Computed values

At the ωB97M-V//ωB97X-D3(BJ) level, gas-phase WCl5(NiPr2) fragmenting into WCl4(NiPr2) and atomic chlorine (remark: not checked against measurements) shows a dissociation energy at 0 K of 1.64 eV.